Relaxed structures from a DFT study of the etch step *GaF2 + *O + HF(g) + H2O(g) → *GaF2-F + *O-H + H2O(g) (HF splitting its H-F bond over GaF2 and O, with H2O as the proton's relay) on fluorinated β-Ga2O3(010), with 2.9 terminal F and 8.7 bridging F per nm²

They can include metastable forms, forms that only their symmetry keeps from distorting, and reference structures, such as a clean host or a free molecule. Many lattices were held, and may come from another functional. Learned potentials proposed many of the starting structures, and made any amorphous part.

A slab (33 F, 48 Ga, 3 H and 57 O atoms), relaxed in r2SCAN+rVV10 with the first 48 atoms held:
141
Lattice="11.595 0 0 -2.9132 11.8541 0 0 0 27.5" pbc="T T F"
F 0.421 1.846 6.002
F 6.207 1.847 6.006
F 2.45 10.017 6.001
F 8.243 10.016 6
F 1.438 5.93 6.186
F 7.235 5.929 6.186
F 4.337 5.929 6.371
F 10.134 5.93 6.371
Ga 0.072 5.023 7.224
Ga 5.868 5.022 7.224
Ga 2.802 6.839 7.224
Ga 8.6 6.838 7.224
F 1.545 0.019 7.572
F 7.342 0.02 7.572
Ga 1.18 1.976 7.566
Ga 6.975 1.976 7.567
O 1.456 3.825 7.609
F 4.438 3.794 7.647
O 7.253 3.825 7.608
F 10.237 3.793 7.646
O 1.418 8.035 7.608
O 7.216 8.034 7.609
F -1.565 8.067 7.646
F 4.232 8.066 7.645
Ga 1.692 9.885 7.566
Ga 7.489 9.884 7.566
F 1.327 11.842 7.574
F 7.126 11.844 7.573
O 0.003 5.939 8.832
O 2.871 5.923 8.832
O 5.801 5.938 8.832
O 8.669 5.922 8.832
O 2.711 2.022 8.922
O 8.508 2.022 8.923
Ga 2.882 4.02 8.894
Ga 8.68 4.019 8.893
Ga -0.009 7.841 8.893
Ga 5.79 7.84 8.894
O 0.161 9.838 8.921
O 5.959 9.839 8.92
Ga 4.268 1.071 9.055
Ga 10.066 1.071 9.054
O 0.104 1.823 9.086
O 5.9 1.823 9.087
O 2.77 10.037 9.085
O 8.567 10.038 9.085
Ga -1.396 10.79 9.053
Ga 4.402 10.79 9.053
Ga -0.036 4.846 10.326
Ga 5.765 4.848 10.328
Ga 2.915 7.006 10.343
Ga 8.706 7.011 10.329
O 4.156 3.966 10.383
O 9.959 3.951 10.378
O -1.283 7.898 10.382
O 4.521 7.894 10.393
O 7.342 3.845 10.477
O 1.543 3.852 10.478
O 1.333 8.007 10.474
O 7.13 8.011 10.472
O 4.264 0.059 10.596
O 10.061 0.056 10.591
Ga 1.343 1.862 10.567
Ga 7.139 1.86 10.567
Ga 1.531 9.997 10.561
Ga 7.328 9.993 10.567
O -1.388 11.801 10.593
O 4.404 11.802 10.592
Ga 2.986 4.09 11.91
Ga 8.791 4.07 11.904
O 0.061 5.864 11.877
O 5.87 5.861 11.877
O 2.815 6.004 11.905
O 8.621 5.981 11.874
Ga -0.104 7.775 11.905
Ga 5.691 7.779 11.936
O 2.786 2.088 11.994
O 8.585 2.077 12.002
O 0.088 9.774 11.996
O 5.884 9.785 11.998
Ga 4.361 1.085 12.14
Ga 10.162 1.073 12.137
O 0.168 1.967 12.092
O 5.967 1.969 12.094
O 2.705 9.88 12.081
O 8.502 9.891 12.089
Ga -1.491 10.774 12.134
Ga 4.305 10.773 12.133
O 4.226 4.087 13.386
O 10.032 4.077 13.389
Ga 0.058 4.868 13.423
Ga 5.854 4.862 13.418
Ga 8.612 7.006 13.409
O 4.497 7.741 13.437
O -1.346 7.755 13.386
Ga 2.855 7.021 13.461
O 7.055 7.948 13.501
O 1.462 0.016 13.629
O 7.263 0.006 13.635
Ga 1.456 1.922 13.564
Ga 7.243 1.912 13.573
O 1.614 3.907 13.553
O 7.416 3.904 13.554
O 1.258 7.934 13.555
Ga 1.418 9.938 13.558
Ga 7.212 9.926 13.568
O 1.418 11.849 13.637
O 7.225 11.842 13.64
F 5.691 2.134 14.849
F 2.939 9.729 14.792
F 8.778 9.726 14.841
F -0.094 2.131 14.86
O 2.864 2.1 14.877
O 8.648 2.091 14.893
Ga 3.154 3.954 14.917
Ga 8.94 3.951 14.908
F 0.058 5.944 14.927
F 2.747 5.881 14.914
F 5.834 5.894 14.938
F 8.597 5.895 14.884
Ga -0.275 7.899 14.913
O 0.011 9.751 14.87
O 5.807 9.757 14.902
Ga 5.574 7.865 15.039
Ga 4.264 0.911 15.247
Ga 10.066 0.928 15.232
Ga 4.387 10.907 15.222
Ga -1.363 10.953 15.23
F -2.887 11.832 16.147
F 2.932 11.843 16.119
F 7.07 7.74 16.297
F 4.306 7.901 16.293
F 0.008 11.849 16.308
F 5.893 11.814 16.35
F 3.921 4.059 16.494
F 9.713 4.064 16.483
F -1.076 7.827 16.484
H 7.144 8.621 16.93
H 6.792 10.409 17.151
O 7.186 9.662 17.645
H 8.098 9.91 17.842

A slab (33 F, 48 Ga, 3 H and 57 O atoms), relaxed in r2SCAN+rVV10 with the first 48 atoms held:
141
Lattice="11.595 0 0 -2.9132 11.8541 0 0 0 27.5" pbc="T T F"
F 0.421 1.846 6.002
F 6.207 1.847 6.006
F 2.45 10.017 6.001
F 8.243 10.016 6
F 1.438 5.93 6.186
F 7.235 5.929 6.186
F 4.337 5.929 6.371
F 10.134 5.93 6.371
Ga 0.072 5.023 7.224
Ga 5.868 5.022 7.224
Ga 2.802 6.839 7.224
Ga 8.6 6.838 7.224
F 1.545 0.019 7.572
F 7.342 0.02 7.572
Ga 1.18 1.976 7.566
Ga 6.975 1.976 7.567
O 1.456 3.825 7.609
F 4.438 3.794 7.647
O 7.253 3.825 7.608
F 10.237 3.793 7.646
O 1.418 8.035 7.608
O 7.216 8.034 7.609
F -1.565 8.067 7.646
F 4.232 8.066 7.645
Ga 1.692 9.885 7.566
Ga 7.489 9.884 7.566
F 1.327 11.842 7.574
F 7.126 11.844 7.573
O 0.003 5.939 8.832
O 2.871 5.923 8.832
O 5.801 5.938 8.832
O 8.669 5.922 8.832
O 2.711 2.022 8.922
O 8.508 2.022 8.923
Ga 2.882 4.02 8.894
Ga 8.68 4.019 8.893
Ga -0.009 7.841 8.893
Ga 5.79 7.84 8.894
O 0.161 9.838 8.921
O 5.959 9.839 8.92
Ga 4.268 1.071 9.055
Ga 10.066 1.071 9.054
O 0.104 1.823 9.086
O 5.9 1.823 9.087
O 2.77 10.037 9.085
O 8.567 10.038 9.085
Ga -1.396 10.79 9.053
Ga 4.402 10.79 9.053
Ga 5.759 4.844 10.322
Ga -0.043 4.851 10.326
Ga 8.705 7.01 10.334
O 4.148 3.967 10.383
O 9.955 3.954 10.377
Ga 2.921 7.006 10.35
O -1.283 7.9 10.382
O 4.526 7.901 10.404
O 7.337 3.843 10.473
O 1.536 3.856 10.478
O 1.336 8.009 10.476
O 7.129 8.015 10.476
O 10.057 0.046 10.588
O 4.266 0.058 10.596
Ga 1.338 1.861 10.566
Ga 7.143 1.854 10.563
Ga 1.533 9.997 10.562
Ga 7.33 9.989 10.564
O -1.385 11.802 10.589
O 4.406 11.793 10.596
Ga 2.964 4.094 11.906
Ga 8.785 4.068 11.903
O 0.074 5.876 11.87
O 5.86 5.856 11.873
O 2.836 6.02 11.924
O 8.62 5.985 11.879
Ga -0.105 7.782 11.906
O 2.769 2.079 11.986
O 8.584 2.061 11.99
Ga 5.699 7.774 11.952
O 0.09 9.776 11.997
O 5.887 9.79 12.044
Ga 4.35 1.093 12.138
Ga 10.152 1.05 12.143
O 0.154 1.948 12.085
O 5.967 1.957 12.086
O 2.701 9.88 12.089
O 8.516 9.894 12.078
Ga -1.481 10.784 12.133
Ga 4.299 10.771 12.139
O 4.213 4.033 13.359
O 10.041 4.08 13.367
Ga 5.842 4.799 13.374
Ga 0.06 4.878 13.413
Ga 8.617 7.002 13.424
O -1.336 7.75 13.396
O 1.607 3.904 13.533
O 7.426 3.894 13.515
Ga 2.883 7.048 13.482
O 4.531 7.772 13.478
O 7.066 7.96 13.486
O 1.437 0.012 13.637
O 4.315 0.007 13.639
Ga 1.433 1.922 13.56
Ga 7.242 1.905 13.561
O 1.277 7.951 13.572
Ga 7.249 9.907 13.554
Ga 1.411 9.954 13.563
O 4.348 11.844 13.651
O 7.193 11.815 13.654
F -0.112 2.122 14.836
F 5.691 2.129 14.826
F 8.772 9.724 14.849
F 2.957 9.764 14.806
O 2.835 2.103 14.875
O 8.655 2.113 14.853
Ga 3.153 3.951 14.903
Ga 8.962 3.957 14.894
F 5.747 5.772 14.915
F 0.072 5.939 14.919
F 2.751 5.863 14.897
F 8.603 5.868 14.878
Ga -0.25 7.9 14.92
O 0.005 9.761 14.868
Ga 5.593 7.733 15.111
O 5.849 9.769 15.076
Ga 10.033 0.931 15.238
Ga -1.379 10.951 15.238
Ga 4.228 0.927 15.254
Ga 4.326 10.978 15.281
H 6.363 9.857 16.033
F 8.61 11.839 16.143
F 5.725 0.014 16.15
F 7.05 7.573 16.183
F 4.199 7.865 16.219
F 2.845 0.009 16.313
F 8.592 0.073 16.298
F 3.914 4.022 16.485
F 9.771 4.026 16.454
F -1.013 7.81 16.5
H 7.23 8.838 17.219
O 6.916 9.767 17.324
H 7.687 10.337 17.434

A slab (33 F, 48 Ga, 3 H and 57 O atoms), relaxed in r2SCAN+rVV10 with the first 48 atoms held:
141
Lattice="11.595 0 0 -2.9132 11.8541 0 0 0 27.5" pbc="T T F"
F 0.421 1.846 6.002
F 6.207 1.847 6.006
F 2.45 10.017 6.001
F 8.243 10.016 6
F 1.438 5.93 6.186
F 7.235 5.929 6.186
F 4.337 5.929 6.371
F 10.134 5.93 6.371
Ga 0.072 5.023 7.224
Ga 5.868 5.022 7.224
Ga 2.802 6.839 7.224
Ga 8.6 6.838 7.224
F 1.545 0.019 7.572
F 7.342 0.02 7.572
Ga 1.18 1.976 7.566
Ga 6.975 1.976 7.567
O 1.456 3.825 7.609
F 4.438 3.794 7.647
O 7.253 3.825 7.608
F 10.237 3.793 7.646
O 1.418 8.035 7.608
O 7.216 8.034 7.609
F -1.565 8.067 7.646
F 4.232 8.066 7.645
Ga 1.692 9.885 7.566
Ga 7.489 9.884 7.566
F 1.327 11.842 7.574
F 7.126 11.844 7.573
O 0.003 5.939 8.832
O 2.871 5.923 8.832
O 5.801 5.938 8.832
O 8.669 5.922 8.832
O 2.711 2.022 8.922
O 8.508 2.022 8.923
Ga 2.882 4.02 8.894
Ga 8.68 4.019 8.893
Ga -0.009 7.841 8.893
Ga 5.79 7.84 8.894
O 0.161 9.838 8.921
O 5.959 9.839 8.92
Ga 4.268 1.071 9.055
Ga 10.066 1.071 9.054
O 0.104 1.823 9.086
O 5.9 1.823 9.087
O 2.77 10.037 9.085
O 8.567 10.038 9.085
Ga -1.396 10.79 9.053
Ga 4.402 10.79 9.053
Ga -0.042 4.845 10.325
Ga 5.767 4.845 10.328
Ga 2.91 7.006 10.338
Ga 8.706 7.025 10.308
O 9.961 3.938 10.377
O 4.155 3.969 10.387
O -1.283 7.908 10.373
O 4.515 7.891 10.391
O 7.336 3.832 10.476
O 1.542 3.857 10.478
O 1.336 8.017 10.471
O 7.127 8.014 10.469
O 4.259 0.066 10.597
O 10.06 0.06 10.592
Ga 7.136 1.842 10.576
Ga 1.343 1.866 10.569
Ga 1.543 10.01 10.571
Ga 7.319 10 10.562
O -1.393 11.805 10.594
O 4.399 11.786 10.615
O 8.621 5.961 11.826
Ga 8.783 4.049 11.898
Ga 2.98 4.095 11.91
O 0.06 5.876 11.868
O 5.87 5.859 11.879
O 2.811 6.013 11.903
Ga -0.089 7.794 11.886
Ga 5.674 7.779 11.926
O 2.78 2.098 12.003
O 8.579 2.069 12.01
O 0.089 9.786 11.998
O 5.868 9.783 11.994
Ga 4.351 1.087 12.146
Ga 10.164 1.083 12.136
O 5.974 1.943 12.109
O 0.166 1.982 12.092
O 2.704 9.887 12.097
O 8.497 9.896 12.084
Ga -1.493 10.781 12.139
Ga 4.298 10.795 12.2
Ga 8.623 6.998 13.328
O -1.358 7.776 13.333
O 4.209 4.121 13.397
O 10.021 4.12 13.393
Ga 0.057 4.889 13.417
Ga 5.851 4.854 13.419
O 7.414 3.906 13.547
Ga 2.844 7.034 13.454
O 4.514 7.698 13.47
O 1.242 7.94 13.547
O 7.07 7.934 13.459
Ga 7.192 9.952 13.54
O 1.442 0.013 13.64
O 4.287 0.006 13.641
Ga 1.437 1.924 13.578
Ga 7.232 1.875 13.612
O 1.603 3.923 13.559
Ga 1.416 9.954 13.58
O 7.221 11.851 13.628
O 4.334 11.825 13.745
F 5.672 2.188 14.812
F 8.566 5.942 14.846
F 2.925 9.712 14.787
F -0.117 2.146 14.853
O 2.846 2.121 14.887
O 8.672 2.104 14.875
Ga 8.917 3.947 14.89
Ga 3.131 3.97 14.919
F 2.723 5.913 14.924
F 0.031 5.971 14.93
Ga -0.332 7.911 14.881
O -0.01 9.742 14.898
O 5.832 9.726 14.87
F 8.75 9.706 14.855
F 5.874 5.889 14.966
Ga 5.708 7.861 14.978
Ga 10.056 0.895 15.246
Ga 4.24 0.929 15.259
Ga -1.391 10.961 15.256
Ga 4.402 10.876 15.404
F 5.685 0.071 16.125
F -2.907 11.844 16.123
H 7.861 8.492 16.237
F 2.848 0.013 16.308
F 8.772 0.013 16.321
F -1.362 7.793 16.329
O 7.208 7.779 16.35
H 7.732 6.961 16.379
F 4.427 7.757 16.361
F 3.89 4.121 16.497
F 9.484 4.209 16.531
H 4.26 8.85 16.811
F 4.177 9.916 17.06

A slab (33 F, 48 Ga, 3 H and 57 O atoms), relaxed in r2SCAN+rVV10 with the first 48 atoms held:
141
Lattice="11.595 0 0 -2.9132 11.8541 0 0 0 27.5" pbc="T T F"
F 0.421 1.846 6.002
F 6.207 1.847 6.006
F 2.45 10.017 6.001
F 8.243 10.016 6
F 1.438 5.93 6.186
F 7.235 5.929 6.186
F 4.337 5.929 6.371
F 10.134 5.93 6.371
Ga 0.072 5.023 7.224
Ga 5.868 5.022 7.224
Ga 2.802 6.839 7.224
Ga 8.6 6.838 7.224
F 1.545 0.019 7.572
F 7.342 0.02 7.572
Ga 1.18 1.976 7.566
Ga 6.975 1.976 7.567
O 1.456 3.825 7.609
F 4.438 3.794 7.647
O 7.253 3.825 7.608
F 10.237 3.793 7.646
O 1.418 8.035 7.608
O 7.216 8.034 7.609
F -1.565 8.067 7.646
F 4.232 8.066 7.645
Ga 1.692 9.885 7.566
Ga 7.489 9.884 7.566
F 1.327 11.842 7.574
F 7.126 11.844 7.573
O 0.003 5.939 8.832
O 2.871 5.923 8.832
O 5.801 5.938 8.832
O 8.669 5.922 8.832
O 2.711 2.022 8.922
O 8.508 2.022 8.923
Ga 2.882 4.02 8.894
Ga 8.68 4.019 8.893
Ga -0.009 7.841 8.893
Ga 5.79 7.84 8.894
O 0.161 9.838 8.921
O 5.959 9.839 8.92
Ga 4.268 1.071 9.055
Ga 10.066 1.071 9.054
O 0.104 1.823 9.086
O 5.9 1.823 9.087
O 2.77 10.037 9.085
O 8.567 10.038 9.085
Ga -1.396 10.79 9.053
Ga 4.402 10.79 9.053
Ga -0.041 4.839 10.322
Ga 5.755 4.862 10.337
Ga 2.924 7.004 10.348
Ga 8.706 7.008 10.336
O 9.952 3.945 10.384
O 4.152 3.965 10.386
O -1.279 7.888 10.384
O 4.526 7.901 10.401
O 1.536 3.84 10.487
O 7.335 3.857 10.474
O 1.331 7.993 10.464
O 7.137 8.018 10.481
Ga 1.52 9.985 10.545
O 4.264 0.048 10.584
O 10.056 0.06 10.589
Ga 1.341 1.849 10.578
Ga 7.14 1.873 10.555
Ga 7.337 9.997 10.577
O -1.388 11.791 10.609
O 4.404 11.816 10.573
Ga 2.978 4.08 11.914
Ga 8.773 4.08 11.908
O 0.044 5.834 11.884
O 5.859 5.883 11.881
O 2.829 5.997 11.908
O 8.62 5.99 11.893
Ga -0.095 7.752 11.903
O 2.785 2.073 12.001
O 8.571 2.076 11.999
Ga 5.697 7.806 11.958
O 0.083 9.773 11.985
O 5.892 9.803 12.009
O 2.71 9.858 12.05
Ga 4.357 1.073 12.122
Ga 10.154 1.079 12.127
O 0.188 1.922 12.133
O 5.952 1.977 12.074
O 8.494 9.937 12.105
Ga 4.302 10.766 12.085
Ga -1.488 10.787 12.181
O 10.021 4.003 13.398
O 4.211 4.081 13.391
Ga 0.038 4.826 13.422
Ga 5.826 4.885 13.422
Ga 8.599 7.039 13.421
O -1.35 7.765 13.375
Ga 7.211 1.894 13.536
O 7.391 3.922 13.521
Ga 2.884 7.028 13.461
O 4.518 7.778 13.473
O 1.253 7.886 13.49
O 7.054 7.996 13.513
Ga 1.402 9.921 13.5
Ga 1.483 1.865 13.602
O 1.59 3.866 13.578
Ga 7.234 9.982 13.613
O 1.469 11.841 13.617
O 4.329 11.831 13.593
O 10.115 0.051 13.662
O -1.383 11.816 13.729
F 2.855 9.627 14.76
F 8.756 9.828 14.821
O 2.882 2.087 14.889
O 8.499 2.108 14.927
F 5.713 2.155 14.859
Ga 3.129 3.949 14.923
Ga 8.866 3.972 14.889
F 0.045 5.91 14.922
F 2.734 5.881 14.904
F 5.819 5.9 14.944
F 8.592 5.896 14.879
Ga -0.255 7.844 14.89
O 0.111 9.671 14.871
F -0.006 1.942 15.036
O 5.83 9.849 14.985
Ga 5.633 7.896 15.104
Ga 4.273 10.765 15.113
Ga 4.329 0.943 15.214
Ga 9.963 1.062 15.202
Ga -1.171 10.866 15.344
F 3.144 11.82 16.109
F 7.09 7.784 16.263
F 4.269 7.992 16.256
F 0.399 11.781 16.329
F 9.787 3.986 16.388
F -1.145 7.826 16.413
F 3.919 4.072 16.486
F 9.625 0.123 16.671
F -2.071 11.232 16.831
H 7.419 8.834 17.009
H 7.073 10.447 17.272
H 8.542 10.04 17.396
O 7.632 9.7 17.596

A slab (33 F, 48 Ga, 1 H and 56 O atoms), relaxed in r2SCAN+rVV10 with the first 48 atoms held:
138
Lattice="11.595 0 0 -2.9132 11.8541 0 0 0 27.5" pbc="T T F"
F 0.421 1.846 6.002
F 6.208 1.847 6.006
F 2.45 10.017 6.001
F 8.244 10.016 6
F 1.438 5.93 6.186
F 7.235 5.93 6.186
F 4.337 5.929 6.371
F 10.134 5.93 6.371
Ga 0.072 5.023 7.224
Ga 5.868 5.022 7.224
Ga 2.802 6.839 7.224
Ga 8.6 6.838 7.224
F 1.545 0.019 7.572
F 7.342 0.02 7.572
Ga 1.18 1.976 7.566
Ga 6.975 1.976 7.567
O 1.456 3.826 7.609
F 4.438 3.794 7.647
O 7.253 3.825 7.608
F 10.237 3.793 7.646
O 1.418 8.035 7.608
O 7.216 8.034 7.609
F -1.565 8.067 7.646
F 4.232 8.066 7.645
Ga 1.692 9.885 7.566
Ga 7.489 9.884 7.566
F 1.327 11.842 7.574
F 7.126 11.844 7.573
O 0.003 5.939 8.832
O 2.871 5.923 8.832
O 5.8 5.938 8.832
O 8.669 5.922 8.832
O 2.711 2.022 8.922
O 8.508 2.022 8.923
Ga 2.882 4.02 8.894
Ga 8.68 4.019 8.893
Ga -0.009 7.841 8.893
Ga 5.79 7.84 8.894
O 0.161 9.838 8.921
O 5.959 9.839 8.92
Ga 4.268 1.071 9.055
Ga 10.066 1.071 9.054
O 0.104 1.822 9.086
O 5.9 1.823 9.087
O 2.77 10.037 9.085
O 8.567 10.038 9.085
Ga -1.396 10.79 9.053
Ga 4.402 10.79 9.053
Ga 5.76 4.844 10.323
Ga -0.041 4.851 10.325
Ga 8.705 7.009 10.336
O 4.148 3.968 10.385
O 9.957 3.953 10.376
Ga 2.919 7.004 10.351
O -1.283 7.898 10.384
O 4.528 7.895 10.407
O 7.34 3.844 10.474
O 1.537 3.855 10.477
O 1.336 8.008 10.478
O 7.129 8.013 10.471
O 10.053 0.046 10.586
O 4.269 0.058 10.596
Ga 1.34 1.863 10.565
Ga 7.142 1.857 10.563
Ga 1.534 9.994 10.564
Ga 7.327 9.989 10.552
O -1.381 11.805 10.586
O 4.404 11.795 10.597
Ga 2.966 4.093 11.91
Ga 8.789 4.069 11.902
O 5.867 5.849 11.877
O 0.07 5.874 11.87
O 2.83 6.018 11.924
O 8.622 5.983 11.882
Ga -0.111 7.78 11.91
O 2.772 2.079 11.987
O 8.584 2.065 11.994
Ga 5.706 7.767 11.951
O 0.09 9.774 11.995
O 5.883 9.788 12.036
Ga 10.151 1.049 12.143
Ga 4.354 1.093 12.138
O 0.151 1.949 12.08
O 5.966 1.966 12.084
O 2.7 9.885 12.096
O 8.528 9.893 12.052
Ga -1.474 10.792 12.132
Ga 4.297 10.775 12.141
O 4.217 4.05 13.369
O 10.031 4.082 13.376
Ga 5.847 4.808 13.39
Ga 0.058 4.868 13.409
Ga 8.62 6.996 13.433
O -1.33 7.738 13.412
O 1.607 3.899 13.52
O 7.427 3.893 13.533
Ga 2.874 7.038 13.485
O 4.532 7.74 13.474
O 7.071 7.959 13.468
Ga 7.269 9.897 13.513
O 1.431 0.013 13.638
O 4.312 0.013 13.642
O 7.254 0.004 13.649
Ga 1.426 1.921 13.559
Ga 7.242 1.916 13.561
O 1.28 7.957 13.578
Ga 1.399 9.961 13.566
O 7.184 11.804 13.647
F -0.122 2.127 14.821
F 5.68 2.125 14.82
F 8.749 9.72 14.825
F 2.947 9.796 14.814
O 2.82 2.109 14.882
O 8.651 2.094 14.875
Ga 3.15 3.95 14.908
Ga 8.96 3.95 14.908
F 2.733 5.849 14.896
F 5.814 5.782 14.946
F 0.072 5.921 14.91
F 8.577 5.878 14.899
Ga -0.23 7.896 14.93
O -0.022 9.765 14.853
O 5.783 9.78 15.011
Ga 5.535 7.704 15.125
Ga 10.041 0.913 15.242
Ga -1.409 10.948 15.249
Ga 4.207 0.931 15.257
Ga 4.292 11.032 15.293
H 6.32 9.721 15.832
F 8.607 11.839 16.119
F 5.714 0.042 16.177
F 4.087 7.822 16.162
F 6.941 7.919 16.219
F 2.84 0.008 16.307
F 8.616 0.004 16.326
F 3.955 4.021 16.468
F 9.76 4.032 16.467
F -0.843 7.775 16.563

A slab (33 F, 48 Ga, 1 H and 56 O atoms), relaxed in r2SCAN+rVV10 with the first 48 atoms held:
138
Lattice="11.595 0 0 -2.9132 11.8541 0 0 0 27.5" pbc="T T F"
F 0.421 1.846 6.002
F 6.207 1.847 6.006
F 2.45 10.017 6.001
F 8.243 10.016 6
F 1.438 5.93 6.186
F 7.235 5.929 6.186
F 4.337 5.929 6.371
F 10.134 5.93 6.371
Ga 0.072 5.023 7.224
Ga 5.868 5.022 7.224
Ga 2.802 6.839 7.224
Ga 8.6 6.838 7.224
F 1.545 0.019 7.572
F 7.342 0.02 7.572
Ga 1.18 1.976 7.566
Ga 6.975 1.976 7.567
O 1.456 3.825 7.609
F 4.438 3.794 7.647
O 7.253 3.825 7.608
F 10.237 3.793 7.646
O 1.418 8.035 7.608
O 7.216 8.034 7.609
F -1.565 8.067 7.646
F 4.232 8.066 7.645
Ga 1.692 9.885 7.566
Ga 7.489 9.884 7.566
F 1.327 11.842 7.574
F 7.126 11.844 7.573
O 0.003 5.939 8.832
O 2.871 5.923 8.832
O 5.801 5.938 8.832
O 8.669 5.922 8.832
O 2.711 2.022 8.922
O 8.508 2.022 8.923
Ga 2.882 4.02 8.894
Ga 8.68 4.019 8.893
Ga -0.009 7.841 8.893
Ga 5.79 7.84 8.894
O 0.161 9.838 8.921
O 5.959 9.839 8.92
Ga 4.268 1.071 9.055
Ga 10.066 1.071 9.054
O 0.104 1.823 9.086
O 5.9 1.823 9.087
O 2.77 10.037 9.085
O 8.567 10.038 9.085
Ga -1.396 10.79 9.053
Ga 4.402 10.79 9.053
Ga 5.76 4.843 10.323
Ga -0.042 4.852 10.326
Ga 8.705 7.009 10.336
O 4.148 3.968 10.384
O 9.956 3.953 10.377
Ga 2.919 7.005 10.351
O -1.283 7.898 10.382
O 4.527 7.896 10.406
O 7.339 3.843 10.474
O 1.536 3.856 10.478
O 1.336 8.009 10.477
O 7.129 8.013 10.471
O 10.053 0.046 10.587
O 4.269 0.059 10.597
Ga 1.34 1.864 10.566
Ga 7.142 1.856 10.564
Ga 1.534 9.996 10.565
Ga 7.327 9.989 10.552
O -1.381 11.806 10.586
O 4.404 11.794 10.597
Ga 2.965 4.095 11.909
Ga 8.788 4.069 11.903
O 5.866 5.85 11.877
O 0.069 5.875 11.87
O 2.83 6.02 11.925
O 8.622 5.983 11.881
Ga -0.11 7.783 11.908
O 2.771 2.081 11.989
O 8.584 2.064 11.995
Ga 5.706 7.768 11.951
O 0.09 9.777 11.996
O 5.883 9.789 12.036
Ga 4.352 1.094 12.139
Ga 10.151 1.05 12.143
O 0.152 1.948 12.082
O 5.966 1.965 12.086
O 2.701 9.884 12.096
O 8.528 9.895 12.052
Ga -1.474 10.795 12.134
Ga 4.297 10.775 12.141
O 4.215 4.05 13.368
O 10.033 4.081 13.376
Ga 5.847 4.807 13.388
Ga 0.057 4.873 13.411
Ga 8.619 6.998 13.431
O -1.334 7.745 13.403
O 1.606 3.903 13.524
O 7.427 3.891 13.531
Ga 2.874 7.043 13.485
O 4.533 7.744 13.475
O 7.07 7.96 13.466
Ga 7.27 9.9 13.513
O 1.433 0.013 13.64
O 4.313 0.013 13.643
O 7.255 0.002 13.649
Ga 1.426 1.922 13.561
Ga 7.241 1.914 13.563
O 1.277 7.957 13.578
Ga 1.4 9.96 13.567
O 7.185 11.807 13.647
F -0.121 2.129 14.824
F 5.681 2.126 14.823
F 8.752 9.724 14.822
F 2.95 9.791 14.814
O 2.821 2.109 14.881
O 8.65 2.095 14.877
Ga 3.146 3.951 14.906
Ga 8.96 3.951 14.907
F 5.815 5.779 14.946
F 0.068 5.929 14.913
F 2.736 5.855 14.897
F 8.577 5.878 14.894
Ga -0.244 7.9 14.927
O -0.016 9.766 14.861
O 5.792 9.782 15.011
Ga 5.55 7.703 15.12
Ga 10.041 0.915 15.243
Ga 4.208 0.931 15.257
Ga -1.406 10.948 15.252
Ga 4.295 11.027 15.291
H 6.328 9.725 15.832
F 8.605 11.837 16.121
F 5.715 0.039 16.173
F 4.114 7.833 16.171
F 6.96 7.912 16.21
F 2.841 0.01 16.311
F 8.613 0.004 16.326
F 3.943 4.023 16.47
F 9.764 4.033 16.464
F -0.945 7.783 16.525
